Calculated properties

At the DD-PBE0 on HSE06 geometries level, a carbon–carbon defect pair (C_O–C_O) in beta-gallia (space group C2/m) (charge +1, spin 1/2, on the O site with 3 Ga at a mean 1.91 Å and the O site with 3 Ga at a mean 1.91 Å, about Ci symmetry, nucleus: Ga with 3 O at 1.81 to 1.87 Å and 1 C at 1.97 Å, 1.97 Å from the atom with the most spin, mean of 2 alike) (remark: the isotropic part lacks core polarization) shows a ⁶⁹Ga isotropic hyperfine coupling of 687 MHz and a b(⁶⁹Ga) (axial hf term, A∥ = a + 2b) of 36.5 MHz. At the HSE06 hybrid DFT level, an arsenic–fluorine defect pair (As_N–F_N) in wurtzite gallium(III) nitride (space group P6_3mc) (charge +1, spin 1/2, about C1 symmetry, nucleus: Ga with 3 N at 1.92 to 1.94 Å, 2.9 Å from the atom with the most spin) (remark: this charge is never the stable one; the isotropic part lacks core polarization) shows a ⁶⁹Ga isotropic hyperfine coupling of 335 MHz and a b(⁶⁹Ga) (axial hf term, A∥ = a + 2b) of 41.0 MHz.